Calculated properties

Task: estimate the GFN1-xTB (tight binding) result for Ge2Si (space group I4/mmm) (starting prototype: MoSi2).
Answer: density of states N(E) averaged over approximately EF ± 0.2 eV 0.446 states/eV per atom and average vF 9.268 10⁵ m/s

Task: estimate the PBEsol+DMFT result for CrFe6Ni7 (space group P4/mmm) (under 1.5 GPa pressure).
Answer: largest paramagnetic-state d-shell local moment at long times 2.193 Bohr magnetons and maximum instantaneous local moment of a d shell 2.563 Bohr magnetons

Task: estimate the GGA-PBEsol result for CaGa2 (space group R-3m).
Answer: theoretical bandgap energy 0.00 eV

Q: What does HSE06+BSE give for Fr2NaLiSe2 (space group P-4m2) (uniaxial strain ∥ [100]: +3%)?
A: The median ħω of optical transitions is 4.928 eV.

Q: What does TM give for Na2MnTeO6 (space group R3) (spins alternating (0001) planes) (remark: doubtful: it includes the strain energy of another functional's geometry)?
A: The energy relative to the FM-initialized state is 2.60 meV per Mn atom.

Q: What does LDA give for Au4Pd4Ge (space group I4/mmm)?
A: The mean atomic volume is 15.5 Å3/atom.

Task: estimate the GGA-PBEsol result for Nb3Mo3GaGe (space group R3) (remark: without LO-TO splitting).
Answer: highest Γ-point phonon frequency 274 cm⁻¹

Task: estimate the SevenNet-0 (machine-learned potential) result for W2RuAl3 (space group R-3m).
Answer: G_Hill 71.09 GPa, E_Hill 190.1 GPa, elastic modulus C11 287.9 GPa, elastic modulus C12 143.7 GPa, elastic modulus C13 148.6 GPa and elastic modulus C33 287.8 GPa

Q: What does PBEsol+D3(BJ) give for CuZnHgBSe4 (space group I-4) (remark: doubtful: it includes the strain energy of another functional's geometry)?
A: The enthalpy of formation is -0.22 eV/atom.

Q: What does rVV10 give for C6H12Se2 (space group P-1) (at 0.5 GPa)?
A: The electron effective mass is 2.42 m₀.

Task: estimate the B1WC result for Mg2Hg2S3Se (space group Cmm2) (same cell size and shape as Mg2Cd2S3Se).
Answer: theoretical min. direct gap 1.873 eV

Q: What does LDA give for RbTlLi2Cd2Te4 (space group C222)?
A: The mean atomic volume is 28.2 Å3/atom.

Q: What does r2SCAN+rVV10 give for Fe2AsI (space group R3m) (under 1.5 GPa pressure)?
A: The density of states N(E) averaged over approximately EF ± 0.2 eV is 0.634 states/eV per atom, the average vF is 2.379 10⁵ m/s, the spin polarization around the Fermi energy is -25.28 % and the max. atomic spin moment ms is 2.607 Bohr magnetons.

Q: What does HSE06 give for Nb8Re (space group I4/mmm)?
A: The mean atomic volume is 17.4 Å3/atom.

Q: What does LAK give for Au2Pb3 (space group P63/mmc) (+1% biaxial strain in the (0001) plane, other dimensions held)?
A: The theoretical bandgap energy is 0.00 eV.

Q: What does GGA-PBEsol give for SrFe2Se6 (space group P-31m) (under 1 GPa pressure) (remark: doubtful: the cells may differ in a second way, such as a distortion that only some of them made, so their differences needn't come from the stated change)?
A: The ΔV/V is -2.774 %.